The reaction NH2(surface) + HCl(g) → Cl(surface) + NH3(g) on GaN(0001) with every outermost Ga singly capped (NH$_2$:NH$_3$ = 3:1), following NH$_2$ → Cl ligand exchange at 8.6 nm⁻² (cell area 1.05 nm²) was studied in HSE06//r2SCAN+rVV10 (remark: not checked against measurements; the polar slab has an unscreened field), where its average reaction energy from zero to this coverage equals -0.82 eV and its average ΔE of reaction over the coverage range from 5.7 per nm² to the present coverage equals -0.49 eV.
Within HSE06//r2SCAN+rVV10, the reaction OH(surface) + HCl(g) → Cl(surface) + H2O(g) on half-OH, half-H terminated Ge(100)-(2×1) surface (one of each per dimer, every OH on the same side of the row) with Cl in place of 2.3 OH per nm² (cell area 1.28 nm²) (remark: r2SCAN+rVV10 missed its lab check on metals) is found to have an average reaction energy from zero to this coverage of -0.61 eV and an average ΔE of reaction over the coverage range from 1.6 per nm² to the present coverage of -0.59 eV.